DFT results

KFe2OF5 (P4/mmm, No. 123) | r²SCAN+U | formation energy from the elements -2.54 eV per atom